Simulation summary

* MnC₆O₂N₁₀H₈ (No. 41): r2SCAN+rVV10 K0 32 GPa
* intermetallic TiTa₂VCr₅ (No. 166): DFT-r2SCAN K0 234 GPa
* LiMnPt (P4/mmm): DFT-r2SCAN K0 81 GPa
* niobium iron germanide Nb₄Fe₂Ge (No. 65): DFT-PBEsol K0 204 GPa
* Y5Pb3 (P63/mcm): r2SCAN+rVV10 K0 65 GPa
* YNiPt (P63/mmc): DFT-r2SCAN K0 124 GPa
* rubidium zirconium fluoride Rb₅Zr₄F₂₁ (No. 4): r2SCAN+rVV10 K0 33 GPa
* intermetallic Pt₃HgCd₂ (No. 63): DFT-r2SCAN K0 160 GPa
* TlSbTe₂ (No. 166): r2SCAN+rVV10 K0 31 GPa
* K2BaTe2 (P-3m1): r2SCAN+rVV10 K0 21 GPa
* intermetallic Co₁₂Rh₃Pt (No. 44): DFT-r2SCAN K0 231 GPa
* FeB-type MnB (No. 62): DFT-r2SCAN K0 272 GPa